First-principles data

| Formula | Symmetry | System | Functional | Remark | Result |
|---|---|---|---|---|---|
| SrCaZnAsP | Cmc21 | at 300 K | r²SCAN | - | frequency below which heat is carried (50%) 50 cm-1; frequency below which heat is carried (90%) 147 cm-1 |
| SrAu2SiSe4 | I222, orthorhombic | - | r2SCAN and r2SCAN+rVV10 | signs depend on the cell's orientation | electrons' part of the Pockels coefficient (r41) 0.98 pm/V; electrons' part of the Pockels coefficient (r52) 0.74 pm/V; electrons' part of the Pockels coefficient (r63) 0.86 pm/V |